Simulation summary

a-InGaZnO₄ cooled at a rate of 3 × 10¹² K/s, O atom (neighbours Zn at 1.92 Å (which has 4 O), Zn at 1.96 Å (4 O), In at 2.27 Å (5 O), In at 2.27 Å (6 O); 2.49 Å from the defect) at an O vacancy (charge +2; the missing O was bonded to 2 In and 1 Zn; nearest metals In at 2.2 Å, Zn at 2.5 Å, Ga at 2.9 Å, In at 3.4 Å and Zn at 3.5 Å)
functional: r2SCAN meta-GGA
remark: not checked against measurements; a learned potential made the glass; without the cell's charged background, about 0.2 eV higher per unit of positive charge; with the core hole its sign may differ
O 1s XPS binding energy shift (initial-state approximation) referenced to the mean of all O sites in the defect-free film: 0.57 eV
initial-state O 1s core-level shift (CLS) from the same atom's binding energy in the pristine structure: 0.88 eV

amorphous In-Zn oxide (In:Zn = 1:1), O atom (bonded to 3 In and 1 Zn; 3.67 Å from the defect) at an O vacancy (charge +2; the missing O was bonded to 4 In; nearest metals In at 2.1 Å, In at 2.3 Å, In at 2.6 Å, In at 2.7 Å and Zn at 3.0 Å)
functional: r2SCAN meta-GGA
remark: not checked against measurements; a learned potential made the glass; includes a lasting rearrangement of the glass; without the cell's charged background, about 0.2 eV higher per unit of positive charge; with the core hole its sign may differ
O 1s XPS binding energy shift (initial-state approximation) referenced to the mean of all O sites in the defect-free film: -0.01 eV
initial-state O 1s core-level shift (CLS) from the same atom's binding energy in the pristine structure: -0.14 eV